Simulation summary

We ran r²SCAN+rVV10 on Al3 Ba1 Pd2 in No. 63 and found that its heat of formation is -0.73 eV per atom. We ran HSE06 on brownmillerite Sr2In2O5 in Ima2 and found that its calculated minimum direct energy gap is 2.36 eV, its calculated band gap with SOC is 2.35 eV, its crystallographic density D<sub>x</sub> is 5.75 g/cm3 and its energy above the lowest-energy combination of other phases is 28 meV per atom.